{"compound": "In4Rh5Mn", "space_group": "P4/mmm", "system": "(1 1 0) facet, film 6.7 angstroms in thickness", "method": "optB88-vdW", "remark": "doubtful: it includes the strain energy of another functional's geometry", "γ_surf [J/m^2]": 1.3}